## PRhS (space group P2₁3, cubic)
hybrid DFT (HSE06) results
volume: 14.9 Å³ per atom

## CaIn₂Mg (space group Fm-3m, cubic)
optPBE-vdW results
formation energy: -0.33 eV per atom

## BaCaGaIr (space group R3m, rhombohedral)
r2SCAN+SOC results
density of states within about 0.2 eV of the Fermi level: 0.689 states/eV per atom

## KMg₄Sb₃ (space group R-3m, rhombohedral)
DD-RSH-CAM results
calculated band gap: 1.28 eV

## wurtzite boron nitride
GW (G0W0@PBEsol) results
calculated band gap: 6.74 eV
experiment: BN (phase not stated): band gap = 6.0 eV (indirect)

## O₆PdPtSr₂ (space group P312, trigonal)
AM05 results
hole mass (harmonic mean over directions): 2.438 m_e

## AsIr₂SbSe₂ (space group P2₁, monoclinic)
DFT (PBEsol) results
remark: without LO-TO splitting
highest zone-center phonon frequency: 259 cm⁻¹

## CInIrNi₂ (space group P4/mmm, tetragonal)
DFT (r2SCAN) results
volume: 12.4 Å³ per atom

## VCrIr3Co3 (space group P-6m2)
PBEsol+SOC results
calculated band gap: 0.00 eV

## AuS₂Sc (space group P3m1, trigonal)
optB88-vdW results
formation energy: -1.23 eV per atom

## Ga2AsSb (space group Cm), +3% uniaxial strain along [100]
CAM-B3LYP results
calculated smallest direct gap: 2.853 eV
experiment: unstrained GaAs0.5Sb0.5 (alloy, F-43m): band gap = 0.81 eV

## GeS₂Se₂Si (space group P1, triclinic)
hybrid DFT (HSE06) results
highest zone-centre vibration of the computed cell: 536.8 cm⁻¹
energy of mixing from GeSSe and SiSSe in the Cc structure: -4.114 meV/atom

## GeHfMg₂Se₆ (space group R3, rhombohedral)
DFT (PBEsol) results
elastic constant C33: 87.24 GPa
elastic constant C44: 20.86 GPa
Poisson's ratio (Hill average): 0.349
longitudinal speed of sound in a polycrystal: 4.003 km/s
transverse speed of sound in a polycrystal: 1.927 km/s
elastic Debye temperature: 226.5 K

## PtPd2In (space group P4/mmm)
PET-MAD-S 1.6 (machine-learned potential) results
formation energy: -0.49 eV per atom

## As₃BiCd₂Sn₂ (space group C2, monoclinic)
DFT (PBEsol) results
mean distance from the Bi site to its 4 nearest neighbours: 2.868 Å

## FrH₃KRb (space group C2/m, monoclinic)
DFT (r2SCAN) results
formation energy: -0.23 eV per atom